[ωB97M-V//ωB97X-D3(BJ)] the gas-phase dissociative electron attachment e⁻ + Ga(tBu) → Ga + tBu⁻ (remark: not checked against measurements): thermodynamic energy threshold E_thr at 0 K = 2.26 eV